First-principles data

Calculations on a Si vacancy close to the SiO₂/strained Si₀.₇₅Ge₀.₂₅(001) interface (in-plane lattice constant of Si) (at a depth of 0.9 Å in the Si₀.₇₅Ge₀.₂₅ from interface 1) with HISS (remark: one site in one model; one charge is only metastable; the defect moves or rebonds away from this site; includes a wider rearrangement of the stack; its rebonding leaves an atom further out short of a bond; the same calculation in HSE06 missed its lab check) yield an ε(-1/-2) − E_VBM, Si₀.₇₅Ge₀.₂₅ of 1.26 eV.
Calculations on a Ge vacancy near the interface in a HfO₂/SiO₂/Si₀.₇₅Ge₀.₂₅(001) stack, Si₀.₇₅Ge₀.₂₅ strained to Si (depth 3.1 Å into Si₀.₇₅Ge₀.₂₅ from interface 4 (bottom Si₀.₇₅Ge₀.₂₅(001)/SiO₂ interface), bonded to 2 Ge and 2 Si) with HSE (remark: one site in one model; not converged with the cell's size; this method missed its lab check) yield an ε(0/-1) − E_VBM, Si₀.₇₅Ge₀.₂₅ of 0.37 eV, a depth of the (0/-1) level below the Si₀.₇₅Ge₀.₂₅ conduction band minimum of 0.54 eV, a thermodynamic charge-state transition energy (0/-1) measured from the valence band top of amorphous HfO₂ of 3.87 eV, an E_C − E_t (0/-1, a-HfO₂) of 1.69 eV, a thermodynamic charge-state transition energy (0/-1) measured from the valence band top of amorphous SiO₂ of 4.43 eV and an E_C − E_t (0/-1, a-SiO₂) of 3.04 eV.
Calculations on Te on Si's site near the interface of pseudomorphic Si0.75Ge0.25 on Si(001) (2.1-Å depth into Si₀.₇₅Ge₀.₂₅ relative to interface 1, bonded to 4 Si atoms) with r²SCAN (remark: one site in one model; includes a wider rearrangement of the stack; the same calculation in HSE06 missed its lab check) yield an ε(+2/+1) − E_VBM, Si₀.₇₅Ge₀.₂₅ of 0.22 eV and an ε(+1/0) − E_VBM, Si₀.₇₅Ge₀.₂₅ of 0.43 eV.